DFT results

Crystal; Symmetry; Case; Functional; Result
AlCuSeS; I212121; -; derived from HSE06, and from the study of doping limits (r2SCAN+rVV10, against HSE06's band edges); span between the two doping limits 1.54 eV
Pd2Ca5Sb; I4/mcm; -; r²SCAN; volume 27.8 Å³/atom
antifluorite magnesium silicide; -; -; G0W0@r2SCAN, before the exciton; calculated band gap by G0W0, before the exciton 0.77 eV
Zn15SnGe16As8P24; P1; (1-11) surface; r²SCAN; surface energy 0.76 J/m2
In15ZrAs16; I-42m; -; r2SCAN+rVV10; "density 5.53 g/cm³; energy above competing phases 70 meV/atom; cohesive energy 3.31 eV/atom; states at Fermi level 0.10 per eV per atom"
Mg4TeSe2S; P-4m2; -; HSE06; calculated band gap 2.82 eV
CuGeAsTe; Pmn21; -; r2SCAN+rVV10; formation energy -0.07 eV/atom
SnPt7Ca8F48; R-3; -; r2SCAN0; formation energy -2.77 eV/atom